Computed values

1. amorphous indium-zinc oxide (1:3 In:Zn), H atom (neighbours Zn at 1.67 Å (which has 3 O), Zn at 1.68 Å (3 O); nearest O at 2.88 and 3.03 Å) at an O vacancy holding one H (charge +1; as H on metal; the missing O was bonded to 1 In and 3 Zn; nearest metals Zn at 1.9 Å, Zn at 1.9 Å, Zn at 2.5 Å, In at 2.7 Å and In at 3.3 Å): r2SCAN (remark: such values missed their lab check, which had only other elements; a learned potential made the glass; the structure isn't a minimum in HSE06) C_Q(²H) 0.053 MHz, asymmetry parameter η of the electric field gradient tensor 0.63
2. amorphous phase of InGaZnO4 (270 K/ps quench), H atom (neighbours Ga at 1.67 Å (which has 4 O), Ga at 1.81 Å (4 O); nearest O at 2.28 and 2.35 Å) at interstitial H (charge -1; as H on metal; nearest metals Ga at 1.7 Å, Ga at 1.8 Å, Ga at 2.5 Å, In at 2.8 Å and Ga at 3.2 Å): LAK on r2SCAN geometries (remark: such values missed their lab check, which had only other elements; a learned potential made the glass; usually not the lowest form at this charge; includes a lasting rearrangement of the glass) C_Q(²H) 0.055 MHz, asymmetry parameter η of the electric field gradient tensor 0.68
3. amorphous In-Ga-Zn oxide (In:Ga:Zn = 2:1:1), H atom (neighbours Ga at 1.69 Å (which has 4 O), Ga at 1.71 Å (4 O); nearest O at 2.48 and 2.50 Å) at interstitial H (charge -1; as H on metal; nearest metals Ga at 1.7 Å, Ga at 1.7 Å, Ga at 2.8 Å, Ga at 3.1 Å and Zn at 3.3 Å): LAK on r2SCAN geometries (remark: such values missed their lab check, which had only other elements; a learned potential made the glass; usually not the lowest form at this charge) C_Q(²H) 0.075 MHz, asymmetry parameter η of the electric field gradient tensor 0.29
4. glassy In2O3, H atom (neighbours In at 2.00 Å (which has 5 O), In at 2.03 Å (4 O); nearest O at 2.47 and 2.49 Å) at interstitial H (charge -1; as H on metal; nearest metals In at 2.0 Å, In at 2.0 Å, In at 2.6 Å, In at 2.8 Å and In at 3.4 Å): LAK on r2SCAN geometries (remark: such values missed their lab check, which had only other elements; a learned potential made the glass; usually not the lowest form at this charge) C_Q(²H) 0.045 MHz, asymmetry parameter η of the electric field gradient tensor 0.15
5. amorphous indium-gallium oxide (3:1 In:Ga), H atom (of a hydroxyl; nearest O at 0.982 and 1.83 Å; its O has In at 2.15 Å (which has 5 O), In at 2.19 Å (5 O)) at interstitial H (charge -1; as a hydroxyl; nearest metals In at 2.7 Å, In at 2.7 Å, In at 2.7 Å, Ga at 2.8 Å and In at 3.2 Å): HSE06 on r2SCAN geometries (remark: such values missed their lab check, which had only other elements; a learned potential made the glass; metals trap two of the electrons, and in HSE06 such forms are almost never as stable as charge +1; includes a lasting rearrangement of the glass) C_Q(²H) 0.242 MHz, asymmetry parameter η of the electric field gradient tensor 0.05
6. amorphous In-Zn oxide (In:Zn = 1:2), H atom (neighbours Zn at 1.72 Å (which has 3 O), Zn at 1.98 Å (4 O), In at 2.06 Å (4 O); nearest O at 2.67 and 2.74 Å) at an O vacancy holding one H (charge -1; as H on metal; the missing O was bonded to 1 In and 2 Zn; nearest metals Zn at 1.8 Å, Zn at 2.0 Å, In at 2.2 Å, In at 3.2 Å and Zn at 3.3 Å): HSE06 on r2SCAN geometries (remark: such values missed their lab check, which had only other elements; a learned potential made the glass; it may ionize in a larger cell; metals trap two of the electrons, and in HSE06 such forms are almost never as stable as charge +1; the sign means little, as η is near 1) C_Q(²H) -0.039 MHz, asymmetry parameter η of the electric field gradient tensor 0.98
7. amorphous mixed oxide of indium, gallium and zinc in the atomic proportions 4:1:1, H atom (neighbours Ga at 1.62 Å (which has 4 O), In at 2.17 Å (5 O); nearest O at 2.40 and 2.44 Å) at an O vacancy holding two H (charge 0; as two H on metals; the missing O was bonded to 3 In and 1 Ga; nearest metals In at 2.2 Å, In at 2.2 Å, In at 2.2 Å, Ga at 2.3 Å and In at 3.1 Å): r2SCAN (remark: such values missed their lab check, which had only other elements; a learned potential made the glass) C_Q(²H) 0.077 MHz, asymmetry parameter η of the electric field gradient tensor 0.03
8. amorphous mixed oxide of indium, gallium and zinc in the atomic proportions 4:2:3, H atom (of a hydroxyl; nearest O at 0.977 and 2.10 Å; its O has In at 2.17 Å (which has 5 O), In at 2.32 Å (6 O), In at 2.43 Å (5 O)) at an O vacancy holding two H (charge +2; as one H on metal and a hydroxyl; the missing O was bonded to 3 In; nearest metals In at 2.1 Å, In at 2.5 Å, Zn at 2.8 Å, In at 2.9 Å and Zn at 3.4 Å): LAK on r2SCAN geometries (remark: such values missed their lab check, which had only other elements; a learned potential made the glass) C_Q(²H) 0.263 MHz, asymmetry parameter η of the electric field gradient tensor 0.03
9. amorphous indium-zinc oxide (1:1 In:Zn), H atom (of a hydroxyl; nearest O at 0.971 and 2.34 Å; its O has Zn at 2.08 Å (which has 4 O), Zn at 2.08 Å (4 O), Zn at 2.23 Å (4 O)) at interstitial H (charge +1; as a hydroxyl; nearest metals Zn at 2.5 Å, Zn at 2.6 Å, Zn at 2.6 Å, Zn at 2.7 Å and Zn at 2.7 Å): LAK on r2SCAN geometries (remark: such values missed their lab check, which had only other elements; a learned potential made the glass; the structure isn't a minimum in HSE06; includes a lasting rearrangement of the glass) C_Q(²H) 0.287 MHz, asymmetry parameter η of the electric field gradient tensor 0.03